Calculated properties

H/Ge(110) at a coverage of one H on every top-layer Ge atom, etch step (*Ge)(*GeH)2Ge(OH) + H2O(g) → (*Ge)(*GeH)Ge(OH)2 + *GeH2 (H2O breaking the Ge-Ge chain bond), 1.36 nm² surface cell by transition-state theory on rev-vdW-DF2//r2SCAN+rVV10 (remark: r2SCAN+rVV10 missed its lab check on barriers) → common logarithm of the rate in s⁻¹ per empty site for crossing the barrier from the gas at 1 Torr and 25 °C -25.9, common logarithm of the rate in s⁻¹ per empty site for crossing the barrier from the gas at 1 Torr and 250 °C -14.0, common logarithm of the rate in s⁻¹ per empty site for crossing the barrier from the gas at 1 Torr and 600 °C -7.6, log10(k/s⁻¹) for barrier crossing from the adsorbed state at 25 °C -21.7, log10(k/s⁻¹) for barrier crossing from the adsorbed state at 250 °C -7.9, log10(k/s⁻¹) for barrier crossing from the adsorbed state at 600 °C -0.6
GaAs (001) (beta2(2x4) reconstruction, otherwise clean), reaction AsH3(g) + CH3* → AsH2* + CH4(g) (exchange with a surface group; the molecule's H atom bonds to the surface group's C atom, and the rest of the molecule stays on the surface) at a surface Ga atom at the trench's edge, H on an adjacent As, 2.55 nm² surface cell by transition-state theory on ωB97M-V//r2SCAN+rVV10 (remark: not checked against measurements) → lg(r/s⁻¹) per free surface site, gas → TS, 1 Torr, 400 °C -4.3, lg(r/s⁻¹) per free surface site, gas → TS, 1 Torr, 550 °C -3.1, lg(r/s⁻¹) per free surface site, gas → TS, 1 Torr, 700 °C -2.2, log10(k/s⁻¹) from the adsorbed state at 400 °C 1.6, log10(k/s⁻¹) from the adsorbed state at 550 °C 3.5, log10(k/s⁻¹) from the adsorbed state at 700 °C 4.8
β-Si3N4(0001) with 6.0 Cl and 6.0 NH per nm², etch step (*N)2(*NH)SiCl + H2O(g) → (*N)(*NH)SiCl(OH) + *NH (H2O breaking the Si-N back bond (to *N)), 1.50 nm² cell by transition-state theory on r2SCAN+rVV10 (remark: this method missed its lab check on barriers) → common logarithm of the rate in s⁻¹ per empty site for crossing the barrier from the gas at 1 Torr and 25 °C -33.4, common logarithm of the rate in s⁻¹ per empty site for crossing the barrier from the gas at 1 Torr and 250 °C -18.3, common logarithm of the rate in s⁻¹ per empty site for crossing the barrier from the gas at 1 Torr and 600 °C -10.2, log10(k/s⁻¹) for barrier crossing from the adsorbed state at 25 °C -27.8, log10(k/s⁻¹) for barrier crossing from the adsorbed state at 250 °C -12.0
α-cristobalite SiO2(101) with 4.9 single silanols per nm², reaction O-AlMeCl* + NH3 → O-AlCl(NH2)* + CH4 (co-reactant's ligand exchange; following O-H* + AlMe2Cl → O-AlMeCl* + CH4; the grafted Al is bonded to one O and one OH of the surface), 1.63 nm² cell by transition-state theory on r2SCAN+rVV10 (remark: this method missed its lab check on barriers) → lg(r/s⁻¹) per free surface site, gas → TS, 1 Torr, 300 °C 1.1, lg(r/s⁻¹) per free surface site, gas → TS, 1 Torr, 400 °C 1.1, log10(k/s⁻¹) from the adsorbed state at 100 °C -4.3, log10(k/s⁻¹) from the adsorbed state at 200 °C -0.9, log10(k/s⁻¹) from the adsorbed state at 300 °C 1.3, log10(k/s⁻¹) from the adsorbed state at 400 °C 2.8
(100) silicon with a 2×1 dimer reconstruction and every dimer atom singly Br-terminated, etch step (*Si)2SiBr2 + HF(g) → (*Si)SiBr2F + *SiH (HF breaking the Si-Si back bond; once the site has reacted with 1 Br2), 1.18 nm² surface cell by transition-state theory on RPBE//r2SCAN+rVV10 (remark: r2SCAN+rVV10 missed its lab check on barriers; includes the strain of a crowded layer; one ligand starts as a bridge to another atom) → common logarithm of the rate in s⁻¹ per empty site for crossing the barrier from the gas at 1 Torr and 25 °C -30.8, common logarithm of the rate in s⁻¹ per empty site for crossing the barrier from the gas at 1 Torr and 250 °C -16.6, common logarithm of the rate in s⁻¹ per empty site for crossing the barrier from the gas at 1 Torr and 600 °C -8.9
hydroxylated α-Al2O3(0001) with 5.1 terminal and 5.1 bridging OH per nm², reaction O-H* + InMe3 → O-InMe2* + CH4 (first ligand exchange), 1.37 nm² supercell by transition-state theory on rev-vdW-DF2//r2SCAN+rVV10 (remark: r2SCAN+rVV10 missed its lab check on barriers) → log_10 r for barrier crossing from the gas phase (r in s⁻¹ per unoccupied site, p = 1 Torr, T = 100 °C) 3.1, log_10 r for barrier crossing from the gas phase (r in s⁻¹ per unoccupied site, p = 1 Torr, T = 200 °C) 2.3, log_10 r for barrier crossing from the gas phase (r in s⁻¹ per unoccupied site, p = 1 Torr, T = 300 °C) 1.8, log_10 r for barrier crossing from the gas phase (r in s⁻¹ per unoccupied site, p = 1 Torr, T = 400 °C) 1.5, log10(k/s⁻¹) from the adsorbed state at 100 °C 7.6, log10(k/s⁻¹) from the adsorbed state at 200 °C 8.6
4H-SiC(0001) slab whose top-layer Si atoms are each capped with a single H, etch step (*C)3Si• + CH3Cl(g) → (*C)3SiCl + CH3(g) (the dangling bond taking Cl from CH3Cl), 0.98 nm² surface cell by transition-state theory on r2SCAN+rVV10 (remark: this method missed its lab check on barriers; on the hexagonally stacked one of this polytype's two terraces; semilocal DFT tends to lower or remove radicals' barriers) → common logarithm of the rate in s⁻¹ per empty site for crossing the barrier from the gas at 1 Torr and 25 °C 4.6, common logarithm of the rate in s⁻¹ per empty site for crossing the barrier from the gas at 1 Torr and 250 °C 4.1, common logarithm of the rate in s⁻¹ per empty site for crossing the barrier from the gas at 1 Torr and 600 °C 4.0, log10(k/s⁻¹) for barrier crossing from the adsorbed state at 25 °C 10.9, log10(k/s⁻¹) for barrier crossing from the adsorbed state at 250 °C 11.3
clean SrO-terminated (001) surface of tetragonal SrTiO3, etch step CH2F2(g) → CH2F (on 1 O and 1 Sr) + F (on 2 Sr), with the surface's Ti-O and Sr-O parted (CH2F2 breaking its C-F bond), 1.21 nm² surface cell by transition-state theory on HSE06-D3(BJ)//r2SCAN+rVV10 (remark: not checked against measurements) → log10 of the pseudo-first-order rate constant in s⁻¹ per free site, from the gas at 1 Torr and 25 °C -25.9, log10 of the pseudo-first-order rate constant in s⁻¹ per free site, from the gas at 1 Torr and 250 °C -14.0, log10 of the pseudo-first-order rate constant in s⁻¹ per free site, from the gas at 1 Torr and 600 °C -7.4, log10(k/s⁻¹) from the adsorbed state at 25 °C -23.4, log10(k/s⁻¹) from the adsorbed state at 250 °C -8.1, log10(k/s⁻¹) from the adsorbed state at 600 °C 0.2
otherwise hydrogen-terminated diamond(111), reaction H(g) + SiH2Cl* → SiH2* + HCl(g) (abstraction by a radical) at a surface C atom, H on an adjacent C, 0.88 nm² surface cell by transition-state theory on r2SCAN+rVV10 (remark: this method missed its lab check on barriers) → lg(r/s⁻¹) per free surface site, gas → TS, 1 Torr, 700 °C 3.8, lg(r/s⁻¹) per free surface site, gas → TS, 1 Torr, 900 °C 4.1, lg(r/s⁻¹) per free surface site, gas → TS, 1 Torr, 1100 °C 4.4
Si(001)-2×1 with H termination, reaction CH3(g) + H* → CH4(g) (abstraction by a radical) at a surface Ge atom next to Si, 2.36 nm² supercell by transition-state theory on HSE06-D3(BJ)//r2SCAN+rVV10 with a CCSD(T) cluster correction (remark: r2SCAN+rVV10 missed its lab check on barriers) → log_10 r for barrier crossing from the gas phase (r in s⁻¹ per unoccupied site, p = 1 Torr, T = 400 °C) 4.0, log_10 r for barrier crossing from the gas phase (r in s⁻¹ per unoccupied site, p = 1 Torr, T = 600 °C) 4.2, log_10 r for barrier crossing from the gas phase (r in s⁻¹ per unoccupied site, p = 1 Torr, T = 800 °C) 4.3, log_10 r for barrier crossing from the gas phase (r in s⁻¹ per unoccupied site, p = 1 Torr, T = 1000 °C) 4.4
pristine InP(110) surface, reaction NH3 → NH2* + H* (dissociative adsorption), 1.47 nm² surface cell by transition-state theory on ωB97M-V//r2SCAN+rVV10 (remark: r2SCAN+rVV10 missed its lab check on barriers) → lg(r/s⁻¹) per free surface site, gas → TS, 1 Torr, 300 °C -5.3, lg(r/s⁻¹) per free surface site, gas → TS, 1 Torr, 400 °C -4.2, log10(k/s⁻¹) from the adsorbed state at 100 °C -14.5, log10(k/s⁻¹) from the adsorbed state at 200 °C -8.9, log10(k/s⁻¹) from the adsorbed state at 300 °C -5.2, log10(k/s⁻¹) from the adsorbed state at 400 °C -2.5